First-principles data

[DFT-r2SCAN] SrCaAlVO6 in F-43m: volume per atom = 11 Å^3/atom